First-principles data

Calculations on IrPt (R3̄m, no. 166) with vdW-DF-C09 yield a cell volume per atom of 14.6 Å^3/atom.
Calculations on TaRuS₄ (P2₁/c, no. 14) (at 15 GPa) with r2SCAN yield a longest Ta bond length in the first coordination shell of 2.440 Å and a relative volume change of -8.412 %.
Calculations on Ge3Si3N8 (Imm2) (+2% biaxial strain in the (001) plane) with mBJ yield a calculated minimum direct band gap of 3.393 eV.
With HSE06+D3(BJ), we obtain for Mg₂CdHg₃O₆ (R3, no. 146) (-1% biaxial strain in the (0001) plane) a calculated minimum direct band gap of 0.755 eV.
Calculations on Rb12IClBr10 (C2/m) (at 1.5 GPa) with CHGNet 0.3.0+D3(BJ) (machine-learned potential) yield a cell volume per atom of 32.9 Å^3/atom.
With PBEsol, we obtain for B2 NiMn (Pm-3m) (+2% biaxial strain in the (001) plane) a DOS within ~0.2 eV of E_F of 0.687 states/eV per atom, an avg. Fermi velocity v_F of 3.798 10⁵ m/s, a spin polarisation in the vicinity of the Fermi level of -56.02 %, a largest local magnetic moment (spin contribution) of 3.362 Bohr magnetons and an average in-plane stress (σ_xx + σ_yy)/2 (tensile > 0) of 2.699 GPa.
Calculations on K₂PtC₂ (P3̄m1, no. 164) with GLLB-SC yield a calculated electronic band gap of 2.45 eV.
With HSE06@PBE, we obtain for beryllium selenide (P4₂/mnm, no. 136) a calculated electronic band gap of 3.74 eV. As measured, BeSe (F-43m) has a band gap of 4.0 eV.
With r2SCAN, we obtain for HZO (Pc, no. 7) (+1% uniaxial strain along [100]) a calculated electronic band gap of 4.32 eV.
Calculations on TiSi₃O₈ (R3̄m, no. 166) with LDA yield a directionally averaged hole effective mass (harmonic mean) of 1.447 m₀.
Calculations on MgCdHgSe₃ (P3m1, no. 156) (+0.8% biaxial strain in the (11-20) plane) with MACE-MPA-0 (machine-learned potential) yield a cell volume per atom of 29.7 Å^3/atom.
With revTPSS, we obtain for K₂TaNbO₆ (P4mm, no. 99) a cell volume per atom of 13.0 Å^3/atom.
With PBE, we obtain for MgInAlO4 (R3m) (remark: doubtful: it includes the strain energy of another functional's geometry) a formation enthalpy of -2.37 eV atom⁻¹.
With PBE, we obtain for MnFeAs₂O₆ (Cm, no. 8) a net spin moment of 0.83 Bohr magnetons per atom.
With PET-OMat-S (machine-learned potential), we obtain for YNbO4 (P21/c) a shear modulus (VRH average) of 79.75 GPa and a modulus of elasticity (Hill average) of 206.5 GPa.
With LDA, we obtain for beta-quartz germania (P6₂22, no. 180) an average electron effective mass of 0.40 m₀.